{"formula": "ZnAl4O7", "sg": "C2/c", "case": "neutral zinc antisite on the aluminum site (ZnAl) (site 2 of 2), 48-atom cell", "xc": "PBEsol", "remark": "doubtful: the cell isn't fully relaxed", "total magnetic moment per cell [μ_B]": 1, "maximum local spin moment [μ_B]": 0.202}
{"formula": "TiWNiCu", "sg": "P4mm", "case": "platinum-on-copper substitution (PtCu), 1 in 8", "xc": "r2SCAN", "remark": "doubtful", "total magnetic moment per cell [μ_B]": 6.43}
{"formula": "LaAgSeTe", "sg": "R-3m", "case": "bismuth-on-selenium substitution (BiSe), 1 in 8", "xc": "r2SCAN", "total magnetic moment per cell [μ_B]": 1, "maximum local spin moment [μ_B]": 0.311}
{"formula": "CaMgSc4O8", "sg": "R3m", "case": "neutral Sc vacancy (6-fold site), 28-atom cell", "xc": "LDA", "total magnetic moment per cell [μ_B]": 3.001, "maximum local spin moment [μ_B]": 0.592}
{"formula": "NaBiZr2O6", "sg": "R3", "case": "lead-on-bismuth substitution (PbBi), 1 in 4", "xc": "LMBJ", "total magnetic moment per cell [μ_B]": 1, "maximum local spin moment [μ_B]": 0.274}
{"formula": "ordered Zr0.75Ti0.25O2", "sg": "I-42m", "case": "neutral zirconium vacancy (VZr) (8-fold site), 24-atom cell", "xc": "HLE16", "total magnetic moment per cell [μ_B]": 4, "maximum local spin moment [μ_B]": 0.784}
{"formula": "InAl2NP2", "sg": "Imm2", "case": "neutral P vacancy, 30-atom cell", "xc": "r²SCAN+D3(BJ)", "total magnetic moment per cell [μ_B]": 1, "maximum local spin moment [μ_B]": 0.107}
{"formula": "RbCl3", "sg": "P-1", "case": "Se substituting for Cl (site 2 of 3), 1 in 18", "xc": "PBEsol+SOC", "total magnetic moment per cell [μ_B]": 0.946, "maximum local spin moment [μ_B]": 0.404, "maximum on-site orbital magnetic moment (absolute value) [μ_B]": 0.056}
{"formula": "CsRbSn2O3", "sg": "R-3m", "case": "phosphorus-on-oxygen substitution (PO), 1 in 12", "xc": "r²SCAN+D3(BJ)", "remark": "doubtful", "total magnetic moment per cell [μ_B]": 0.333, "maximum local spin moment [μ_B]": 0.155}
{"formula": "BaSr2MgSi2O8", "sg": "P-3m1", "case": "chlorine-on-oxygen substitution (ClO) (6-fold site), 1 in 24", "xc": "PBEsol", "total magnetic moment per cell [μ_B]": 1, "maximum local spin moment [μ_B]": 0.083}
{"formula": "MgCd3Hg2S6", "sg": "Cm", "case": "gold-on-mercury substitution (AuHg) (site 1 of 2), 1 in 6", "xc": "r2SCAN", "total magnetic moment per cell [μ_B]": 1, "maximum local spin moment [μ_B]": 0.229}
{"formula": "ordered HfS1.25Se0.75", "sg": "P3m1", "case": "neutral selenium vacancy (VSe) (site 1 of 3), 36-atom cell", "xc": "r²SCAN+D3(BJ)", "remark": "doubtful: the moment doesn't fit the electron count, so bands are partly filled on this k-mesh", "total magnetic moment per cell [μ_B]": 1.865, "maximum local spin moment [μ_B]": 0.269}
{"formula": "RbNaS", "sg": "P4/nmm", "case": "zinc-on-sodium substitution (ZnNa), 1 in 8", "xc": "N12", "remark": "doubtful", "total magnetic moment per cell [μ_B]": 0.083, "maximum local spin moment [μ_B]": 0.004}
{"formula": "SnCr2Te4", "sg": "I41/amd", "case": "neutral Sn vacancy, 28-atom cell", "xc": "AM05", "remark": "doubtful: the moment doesn't fit the electron count, so bands are partly filled on this k-mesh", "total magnetic moment per cell [μ_B]": 23.71, "maximum local spin moment [μ_B]": 3.239}
{"formula": "MgBi2O6", "sg": "P4_2/mnm", "case": "lithium-on-bismuth substitution (LiBi), 1 in 8", "xc": "r²SCAN+rVV10", "total magnetic moment per cell [μ_B]": 4.001, "maximum local spin moment [μ_B]": 0.759}
{"formula": "ZrS2I2", "sg": "C2/m", "case": "neutral zirconium antisite on the sulfur site (ZrS) (site 1 of 2), 30-atom cell", "xc": "HLE16", "total magnetic moment per cell [μ_B]": 4.023, "maximum local spin moment [μ_B]": 1.302}
{"formula": "Sr2MgSO6", "sg": "Fm-3m", "case": "copper-on-magnesium substitution (CuMg), 1 in 4", "xc": "r2SCAN", "remark": "doubtful", "total magnetic moment per cell [μ_B]": 0.981}
{"formula": "mercury oxide", "sg": "P3_221", "case": "iridium-on-mercury substitution (IrHg), 1 in 12", "xc": "rVV10", "remark": "doubtful: the moment doesn't fit the electron count, so bands are partly filled on this k-mesh", "total magnetic moment per cell [μ_B]": 1.227, "maximum local spin moment [μ_B]": 0.683}
{"formula": "indium(III) antimonide-I", "case": "gadolinium-on-indium substitution (GdIn), 1 in 16", "xc": "LDA+U", "remark": "doubtful", "total magnetic moment per cell [μ_B]": 7.242, "maximum local spin moment [μ_B]": 6.951}
{"formula": "ordered In0.625Ga0.375As", "sg": "P3m1", "case": "neutral arsenic vacancy (VAs) (next to 4 In), 32-atom cell", "xc": "r2SCAN", "remark": "doubtful", "total magnetic moment per cell [μ_B]": 0.339, "maximum local spin moment [μ_B]": 0.025}
{"formula": "Sc3In2AlN6", "sg": "P2/m", "case": "C substituting for N (next to 4 In and 2 Sc), 8.33% C", "xc": "PBEsol", "remark": "doubtful", "total magnetic moment per cell [μ_B]": 0.461, "maximum local spin moment [μ_B]": 0.194}
{"formula": "Cs2MnSe2", "sg": "Ibam", "case": "neutral F interstitial, 30-atom cell", "xc": "PBEsol", "remark": "not the ground state", "total magnetic moment per cell [μ_B]": 29, "maximum local spin moment [μ_B]": 4.228}
{"formula": "WMoSe3Te", "sg": "P-3m1", "case": "Bi substituting for Te, 1 in 8", "xc": "vdW-DF-cx", "remark": "doubtful: the moment doesn't fit the electron count, so bands are partly filled on this k-mesh", "total magnetic moment per cell [μ_B]": 0.616, "maximum local spin moment [μ_B]": 0.069}
{"formula": "palmierite-type Ba3Nb2O8", "sg": "R-3m", "case": "Sc substituting for Nb, 1 in 4", "xc": "r2SCAN", "total magnetic moment per cell [μ_B]": 2, "maximum local spin moment [μ_B]": 0.547}